DFT results

## cubic NaBr(100)/tetragonal ThOTe(001) heterointerface, fit 2
r²SCAN+rVV10 with HSE06 band edges results
valence band discontinuity ΔEv (positive if higher in NaBr): -1.51 eV
conduction band discontinuity ΔEc (positive if higher in NaBr): 3.29 eV